Computed values

tungsten carbide (P-6m2), Be diffusion via vacancies, substituting for W, as a complex with a vacant W site / DFT (r2SCAN) (remark: not checked against measurements; activation energies built on it missed their lab check) / migration barrier (within the (001) plane): 3.37 eV / upper bound on the migration barrier (in all three dimensions): 4.26 eV / top of the highest hop in which the guest moves (above the lowest guest-vacancy pair): 0.68 eV
zirconium disilicide (Cmcm), Mn diffusion via vacancies, substitutional on the Zr site, bound to V_Zr, lattice parameters c < a < b / DFT (r2SCAN) (remark: not checked against measurements; activation energies built on it missed their lab check) / migration barrier (along [100]): 3.86 eV / upper bound on the migration barrier (within the (010) plane): 3.98 eV / upper bound on the migration barrier (in all three dimensions): 5.18 eV / top of the highest hop in which the guest moves (above the lowest guest-vacancy pair): 2.27 eV